Computed values

Calculations on NbTa₃N₄O₄ [Cm] ((100) plane strained biaxially by -3%, remaining dimensions unchanged) with HSE06@PBE yield a computed VBM–CBM gap of 3.51 eV.